cubic boron monoarsenide, Sb replacing B (SbB) by DD-RSH-CAM -> r_min(Sb–As), charge state q = 0 2.47 Å, Δr(Sb) from the lattice site, q = 0 0.38 Å